Calculated properties

According to PBEsol + transition-state theory with r²SCAN vibrations, Al₈Mo₃ [C2/m, No. 12] (Al excess of 0.2 at.%, monoclinic cell setting with β = 101°) (remark: the same calculation in r2SCAN missed its lab check on diffusion in compounds; a lower path may exist) has an activation energy for net-transport (non-tracer) diffusion of whole formula units along the b axis at 300 °C of 3.96 eV, a log10 of the mass-transport (not tracer) diffusion coefficient of whole formula units in cm²/s at 100 °C along the b axis of -55.1, a log10 of the mass-transport (not tracer) diffusion coefficient of whole formula units in cm²/s at 300 °C along the b axis of -36.5 and a log10 of the mass-transport (not tracer) diffusion coefficient of whole formula units in cm²/s at 400 °C along the b axis of -31.3. According to r²SCAN + transition-state theory with r²SCAN vibrations, Ru₂Si [Pnma, No. 62] (0.2 at.% Ru-rich) (remark: this method missed its lab check on diffusion in compounds; a lower path may exist) has a local Arrhenius slope −k_B ∂ln D/∂(1/T) at 300 °C for net-transport, non-tracer D of whole formula units along a of 4.64 eV, a lg(D_∥a/(cm²/s)) for net, non-tracer transport of complete formula units, T = 100 °C of -59.4, a lg(D_∥a/(cm²/s)) for net, non-tracer transport of complete formula units, T = 300 °C of -38.1, a lg(D_∥a/(cm²/s)) for net, non-tracer transport of complete formula units, T = 400 °C of -32.0, a pre-exponential factor of the net-transport (non-tracer) diffusion coefficient of whole formula units along the a axis of 500 cm²/s and an activation volume for net-transport (non-tracer) diffusion of whole formula units along the a axis of 0.53 atomic volumes. According to r²SCAN + transition-state theory with r²SCAN vibrations, Zr₃Al [Pm3̄m, No. 221] (0.2 at.% Al-rich) (remark: this method missed its lab check on diffusion in compounds; leaves out a mechanism that could be faster; a lower path may exist) has a diffusion activation energy Q at 300 °C for net transport of entire formula units (not tracer diffusion) of 2.92 eV, a common logarithm of the net-transport formula-unit diffusivity (not a tracer diffusivity) in cm²/s at 100 °C of -42.2, a common logarithm of the net-transport formula-unit diffusivity (not a tracer diffusivity) in cm²/s at 300 °C of -28.3, a common logarithm of the net-transport formula-unit diffusivity (not a tracer diffusivity) in cm²/s at 400 °C of -24.5, a D_0 for net transport of whole formula units (not tracer) of 0.002 cm²/s and an activation volume for net-transport (non-tracer) diffusion of whole formula units of 0.63 atomic volumes. According to r²SCAN + transition-state theory with r²SCAN vibrations, Al₃Ti [I4/mmm, No. 139] (D0_22 structure, 0.2 at.% excess Al) (remark: this method missed its lab check on diffusion in compounds; a lower path may exist) has an E_a of the formula-unit net-transport diffusivity (not tracer) at 300 °C, ∥ c of 4.82 eV, a log10 D_c of whole formula units (D_c in cm²/s, net transport along c, not tracer) at 100 °C of -65.8, a log10 D_c of whole formula units (D_c in cm²/s, net transport along c, not tracer) at 300 °C of -43.2, a log10 D_c of whole formula units (D_c in cm²/s, net transport along c, not tracer) at 400 °C of -36.9, a pre-exponential term of the formula-unit diffusion coefficient for net transport in the c direction (not a tracer diffusivity) of 0.1 cm²/s and a diffusional activation volume, net transport of stoichiometric formula units rather than tracer, c direction of 1.21 atomic volumes.